Computed values

DFT (r2SCAN) predicts that tetragonal Ti5Tc4Cu (P4/mmm) has a Ti-3d N(EF) per eV per Ti atom of 0.68, a Tc-4d N(EF) per eV per Tc atom of 0.79 and a Cu-3d N(EF) per eV per Cu atom of 0.19. DFT (r2SCAN) gives monoclinic Au5In2Sn2 (C2/m) an electronic density of states N(EF) with SO coupling of 0.32 per eV per atom.